Calculations on the magnesium aluminum tantalum oxide Mg₂AlTaO₆ (space group Fm3̄m) with revPBE yield a mean electron mass of 0.32 m_e.
With PBE+D3(BJ), we obtain for W2SSe3 (space group Pmc21) (remark: doubtful) a mean electron mass of 0.64 m_e.
Calculations on ordered Rb₀.₂₅Na₀.₇₅F (space group Pm3̄m) with AM05 yield a mean electron mass of 0.54 m_e.
With GLLB-SC, we obtain for a sheet of BN (space group Fmm2) (5 layers) (remark: doubtful) a mean electron mass of 0.55 m_e.
With DFT (LDA), we obtain for the indium aluminum oxide InAlO₃ (space group R32) a mean electron mass of 0.27 m_e.
With DFT-PBEsol, we obtain for Os3RuP8 (space group C2/m) a mean electron mass of 0.79 m_e.
Calculations on ordered Sn₁.₅Ge₁.₅N₄ (space group P6̄) with DFT-r2SCAN yield a mean electron mass of 0.18 m_e.
With DFT (LDA), we obtain for WMoS2Te2 (space group Cm) (remark: doubtful) a mean electron mass of 0.47 m_e.
Calculations on the yttrium aluminum fluoride Y₃AlF₁₂ (space group Im3̄m) with DFT-PBE yield a mean electron mass of 0.55 m_e.
With DFT-PBE, we obtain for SrCaOsH6 (space group F-43m) a mean electron mass of 0.75 m_e.
With DFT (LDA), we obtain for a two-dimensional crystal of MoSeTe a mean electron mass of 0.60 m_e.
Calculations on α-Ag₃VO₄ with PW91 yield a mean electron mass of 1.34 m_e.
With rVV10, we obtain for a two-dimensional crystal of 2H-MoTe₂ (2-layer) (remark: doubtful) a mean electron mass of 0.58 m_e.
With DFT-PBE, we obtain for ordered Mg₀.₅Zn₀.₅SiO₃ (space group R3) a mean electron mass of 0.37 m_e.
With DFT-r2SCAN, we obtain for the lead cadmium selenide PbCdSe₂ (space group Pmn2₁) (remark: doubtful) a mean electron mass of 0.31 m_e.
Calculations on a two-dimensional crystal of BiSbS₂I₂ (space group Pmn2₁) (1-layer-thick film) with PBE+D4 yield a mean electron mass of 0.27 m_e.
Calculations on InGaAl2O6 (space group Cm) with r2SCAN+D4 yield a mean electron mass of 0.32 m_e.
Calculations on Mg₂CdZnS₃O (space group Pm) with DFT (LDA) yield a mean electron mass of 0.21 m_e.
Calculations on SnZnSSe (space group R3m) with rVV10 (remark: doubtful) yield a mean electron mass of 0.39 m_e.
Calculations on ordered K₀.₅Li₀.₅Ta₀.₅Nb₀.₅O₃ (space group R3) with DFT-PBE yield a mean electron mass of 0.86 m_e.
With DFT-r2SCAN, we obtain for YScTaNbO₈ (space group P2) (remark: doubtful) a mean electron mass of 2.65 m_e.
Calculations on ordered WSe₁.₅Te₀.₅ (space group Pmc2₁) with DFT (LDA) (remark: doubtful) yield a mean electron mass of 0.44 m_e.
With SCAN, we obtain for the beryllium tin arsenide BeSnAs₂ (space group R3m) (remark: doubtful: the gap is so narrow that the bands may be inverted) a mean electron mass of 0.03 m_e.
Calculations on a two-dimensional crystal of ordered GaTe₀.₅Se₀.₅ (space group P6₃mc) (2-layer) with r2SCAN+D3(BJ) (remark: doubtful) yield a mean electron mass of 0.16 m_e.